At the DFT (r2SCAN) level, PdPb2 [I4/mcm] shows a mean Bader charge on palladium atoms of -0.45 e and a mean Bader charge on lead atoms of 0.23 e.
At the r²SCAN+rVV10 level, Tl3Sr2PaS6 [C2/m] shows a V/N of 28 Å3/atom.
According to r²SCAN+U+rVV10, diamminenickel(II) chloride [C2/m] has a Pugh's ratio B/G of 1.97, a longitudinal sound velocity v_L of 4.37 km s⁻¹, a shear-wave speed c_s of 2.40 km s⁻¹, a mean sound speed of 2.68 km s⁻¹, a Debye temperature (Θ_D) of 366 K and a κ_min of 1.1 W m⁻¹ K⁻¹.
According to r²SCAN+rVV10, Ba3Sr3As4P2 [P-62m] has a mean Bader charge on barium atoms of 1.27 e, a mean Bader charge on strontium atoms of 1.42 e, a mean Bader charge on arsenic atoms of -1.35 e and a mean Bader charge on phosphorus atoms of -1.35 e.
According to hybrid DFT (HSE06), CoSnTeO6 [P-31c] has a computed direct band gap of 3.20 eV and a computed electronic band gap E_g with SOC included of 3.09 eV.
According to DFT (r2SCAN), Li2RuH6 [Immm] has a hull distance of 62 meV atom⁻¹, a cohesive energy of 2.86 eV per atom and a density ρ of 3.18 g cm⁻³.
At the r²SCAN+U level, MgV4O4(PO4)4 [P-1] shows a C45 of -1.1 GPa, a C46 of -9.7 GPa and a C56 of -4.7 GPa.
According to DFT (r2SCAN), Rb2KZrOF5 [I4mm] has a principal component of the electric field gradient at the oxygen site of -5.20 ×10²¹ V/m², a η_Q(O) of 0.00, an unsigned quadrupole coupling constant (QCC) of O of 3.22 MHz and a highest nuclear quadrupole resonance frequency of oxygen of 0.966 MHz.
According to DFT (r2SCAN), zinc blödite (Na2Zn(SO4)2·4H2O) has an unsigned quadrupole coupling constant (QCC) of Zn of 7.78 MHz, a highest nuclear quadrupole resonance frequency of zinc of 2.28 MHz, a principal component of the electric field gradient at the sulfur site of -1.03 ×10²¹ V/m², a η_Q(S) of 0.43, an unsigned quadrupole coupling constant (QCC) of S of 1.73 MHz and a highest nuclear quadrupole resonance frequency of sulfur of 0.889 MHz.
According to r²SCAN+rVV10, Cs2AuPS4 [Pbcm] has a hydrostatic pressure coefficient of the energy gap of -51.5 meV/GPa, a computed band gap volume deformation potential of 0.92 eV, a computed a_V (lowest direct gap) of 0.92 eV and a bulk modulus B of 17.9 GPa.
At the r²SCAN+U level, SrMn(SeO3)2 [P2_1/c] shows a Néel temperature T_N of 12 K, a magnetic transition temperature (MFA) of 21 K, a Weiss temperature of -21 K, a spin-wave bandwidth of 2.2 meV, a fastest spin-wave speed of 1.3 km s⁻¹ and a slowest spin-wave velocity v_sw of 0.63 km s⁻¹.
According to DFT (r2SCAN), Li2IrPdN [P4/mmm] has an unscreened Drude plasma energy of 6.34 eV, a lowest bare plasma energy over all polarisations of 5.19 eV, a first (lowest) plasmon energy of 10.52 eV, an onset of interband transitions of 0.48 eV, a solar absorptance α_s (opaque) of 37 % and a luminous transmittance T_lum for a 10 nm thin film of 19 %.
According to r²SCAN+rVV10, CsAgPdBr6 [P312] has an E_form of -0.7 eV per atom.
According to DFT (r2SCAN), α-Ta2C [P-3m1] has a reflectivity at 450 nm of 46 %, a reflectivity at 550 nm of 49 %, a reflectivity at 633 nm of 50 % and a reflectivity at 650 nm of 51 %.
According to r²SCAN+rVV10, Ho7PtI12 [R-3] has a VB1–VB2 splitting in the spin channel of the VBM of 0.30 eV.
At the DFT (r2SCAN) level, TaCu2Zn [P4mm] shows a mean Ta Bader volume of 15.8 Å^3, a mean Cu Bader volume of 12.6 Å^3 and a mean Zn Bader volume of 13.4 Å^3.
According to DFT (r2SCAN), MgNbNi2Sn2 [R3m] has an imaginary part of the interband dielectric function at 3 eV of 16 and an imaginary part of the interband dielectric function at 5 eV of 12.
According to r²SCAN+rVV10, K3AgU2S6 [C2/m] has an absolute local spin moment on U including SOC of 1.79 μ_B and a total m_s (with SOC) of 3.76 μB per formula unit.
At the DFT (r2SCAN) level, Sc5Pd6Cu [Immm] shows a closest Sc–Pd contact distance of 2.71 Å and a closest Pd–Cu contact distance of 2.82 Å.
According to DFT (r2SCAN), Zn6InGa12 [R-3m] has a bare plasma frequency ω_pl of 6.38 eV, a root-mean-square Fermi velocity of 8.68 ×10⁵ m/s, an electrical resistivity times electron MFP of 11.2 ×10⁻¹⁶ Ω m², a plasma frequency along the direction where it is lowest of 5.84 eV, a largest principal value of ω_p of 6.64 eV and a ρλ along the most favorable axis of 10.5 ×10⁻¹⁶ Ω m².
According to DFT (r2SCAN), La6ON5 [C2/m] (remark: metallic, and in good metals electrons carry most of the heat) has a Pugh's ratio B/G of 1.87, a longitudinal sound velocity v_L of 5.70 km s⁻¹, a shear-wave speed c_s of 3.18 km s⁻¹, a mean sound speed of 3.55 km s⁻¹, a Debye temperature (Θ_D) of 400 K and a κ_min of 0.97 W m⁻¹ K⁻¹.
At the r²SCAN+rVV10 level, CdBiSb [P1] shows a closest Cd–Sb contact distance of 2.93 Å, a closest Cd–Bi contact distance of 3.04 Å and a closest Bi–Sb contact distance of 3.12 Å.
At the r²SCAN+rVV10 level, La6PdCl11 [C2/m] shows an E_form of -2.4 eV per atom.
At the r²SCAN+rVV10 shifted to the HSE06 gap level, Tl3Y2ScTe6 [C2/m] shows a refractive index n_b at 589 nm of 3.54, a n (E ∥ a, λ = 589 nm) of 3.54 and a RI (λ = 589 nm, ⊥ ab plane) of 3.62.